Computed values

r2SCAN on r2SCAN+rVV10 geometries predicts that a surface Hf atom (bonded to 6 O, and to C of the adsorbate; 1.1 Å below the adsorbate-free surface's top heavy atom) beside intact adsorbed CO on bare (-111) surface of monoclinic HfO2 (0.76 nm⁻² coverage) has an initial-state Bader charge of Hf (no core hole) of 2.63 e and a Bader charge on Hf in the core-hole state, including the charge of the hole of 2.76 e.

r2SCAN on r2SCAN+rVV10 geometries predicts that a Hf atom (bonded to 3 N and 5 C, and to O of the surface) of intact adsorbed HfCp(NMe2)3 on bare (0001)-oriented slab of hexagonal La2O3 (0.83 nm⁻² coverage) (remark: a little less sure, as it converged slowly) has a Bader charge on Hf in the core-hole state, including the charge of the hole of 2.31 e and an increase in the adsorbate's Bader electron population with the core hole (an overestimate of the charge transfer) of 0.26.

r2SCAN meta-GGA gives Hf migration by the vacancy mechanism in Ni3Si (Pm-3m) (starting from Hf on Ni's site and a vacancy of Ni, whose lowest pair has Hf moved to Si's site) a Bader charge of Hf in the lowest-energy configuration of 1.56 e, a Hf magnetic moment in the lowest-energy configuration of 0 μ_B, a ground-state relaxation volume of 7.5 Å^3, a shortest Hf–Ni interatomic distance in the most stable configuration of 2.43 Å and a shortest Hf–Si interatomic distance in the most stable configuration of 2.64 Å.